First-principles data

According to r2SCAN+rVV10, K2 P2 Si1 [Ibam] (600 K) has a cubic forces at classical thermal displacements percent of harmonic of 28, a four phonon percent of heat carrying phonons scattering of 18 and a tunnelling percent of conductivity of 13.
At the DFT (r2SCAN) level, Ba2WMoO8 [I-4] (remark: signs depend on the cell's orientation) shows a second-harmonic coefficient (d31) of 0.08 pm/V and a second-harmonic coefficient (d14) of 0.01 pm/V.
According to DFT (r2SCAN), Nb1 Ta4 [I4/m] has a highest phonon energy of 25 meV.
According to DFT (r2SCAN), Ga3 O14 Sb1 Si2 Sr3 [P321] has a largest longitudinal e of 0.41 C/m², a largest longitudinal d of 4.7 pC/N, a largest shear d of 9.4 pC/N, a size of hydrostatic d of 0.0 pC/N, a largest longitudinal g of 47.7 mV m/N and a largest thickness coupling k2 of 1.1 %.
According to HSE06 + spin-orbit coupling, electrons as charge carriers in tetragonal GeO$_2$ has a Seebeck coefficient at 300 K (doping 1e+18 per cm³) of -328 μV/K, a Seebeck coefficient at 300 K (doping 1e+19 per cm³) of -148 μV/K and a Seebeck coefficient at 300 K (doping 1e+20 per cm³) of -40 μV/K.
At the r2SCAN + spin-orbit coupling level, GaSbS3 [Pnma] shows a undoped Seebeck coefficient (a, 900 K) of -662 μV/K, a undoped Seebeck coefficient (b, 900 K) of -73 μV/K and a undoped Seebeck coefficient (c, 900 K) of -750 μV/K.
According to DFT (r2SCAN), LiGdO2 [Pnma] has a rms displacement along one axis at 298 K (Li) of 0.121 Å, a rms displacement along one axis at 298 K (Gd) of 0.070 Å and a rms displacement along one axis at 298 K (O) of 0.082 Å.
According to DFT (r2SCAN), zircon ThGeO$_4$ (600 K) has a frequency below which heat is carried (50%) of 58 cm-1 and a frequency below which heat is carried (90%) of 179 cm-1.